First-principles data

Q: What does r²SCAN give for YNiIr2Al4 (R-3m)?
A: The energy width ΔE of the hyperbolic window is 0.00 eV and the average interband ε₂ between 800 and 2500 nm is 35.

Q: What does r²SCAN give for Ni4Zn3Ga (Pmma, orthorhombic)?
A: The energy width ΔE of the hyperbolic window is 0.00 eV and the average interband ε₂ between 800 and 2500 nm is 27.

Task: estimate the r²SCAN result for YNi3B (Imma, orthorhombic).
Answer: energy width ΔE of the hyperbolic window 0.00 eV and average interband ε₂ between 800 and 2500 nm 48

Q: What does r²SCAN give for Sc5MgNi6 (Immm, orthorhombic)?
A: The energy width ΔE of the hyperbolic window is 0.00 eV and the average interband ε₂ between 800 and 2500 nm is 21.

Q: What does r²SCAN give for Cu2AuSi (Pmmm)?
A: The energy width ΔE of the hyperbolic window is 0.00 eV and the average interband ε₂ between 800 and 2500 nm is 45.

Q: What does r²SCAN give for Ti6NbRh5 (Immm, orthorhombic)?
A: The energy width ΔE of the hyperbolic window is 0.00 eV and the average interband ε₂ between 800 and 2500 nm is 48.

Q: What does r²SCAN give for Mg5Rh6As (Immm, orthorhombic)?
A: The energy width ΔE of the hyperbolic window is 0.00 eV and the average interband ε₂ between 800 and 2500 nm is 27.

Q: What does r²SCAN give for Sc4RhPd2Au (R-3m, rhombohedral)?
A: The energy width ΔE of the hyperbolic window is 0.00 eV and the average interband ε₂ between 800 and 2500 nm is 21.